DFT results

* diamond-cubic Ge, vacancy (V_{Ge}), at the measured lattice, charge -2, spin 1, about C3v symmetry, nucleus: Ge with 4 Ge at 2.45 to 2.46 Å, 4.27 Å from the atom with the most spin, mean of 3 alike: PBEsol on HSE06 geometries (remark: the ground state is unsure; probably depends on the cell's size; sensitive to the k-mesh; the isotropic part lacks core polarization) isotropic ⁷³Ge hyperfine coupling a -2.44 MHz, axial ⁷³Ge hyperfine coupling b (A∥ = a + 2b) -0.62 MHz
* zincblende SiGe (F-43m), germanium–silicon divacancy (V_{Ge}–V_{Si}), an ordered alloy, charge -2, spin 1, about Cs symmetry, nucleus: Ge with 3 Si at 2.41 to 2.42 Å, with the most spin, mean of 2 alike: r²SCAN on HSE06 geometries (remark: the isotropic part lacks core polarization) isotropic ⁷³Ge hyperfine coupling a -92.1 MHz, axial ⁷³Ge hyperfine coupling b (A∥ = a + 2b) -6.49 MHz
* tetragonal GeO2, Al on the Ge site (Al_{Ge}), charge 0, spin 1/2, about Cs symmetry, nucleus: Ge with 6 O at 1.83 to 1.98 Å, 1.98 Å from the atom with the most spin: r²SCAN on HSE06 geometries (remark: the isotropic part lacks core polarization) isotropic ⁷³Ge hyperfine coupling a 7.16 MHz, axial ⁷³Ge hyperfine coupling b (A∥ = a + 2b) 0.22 MHz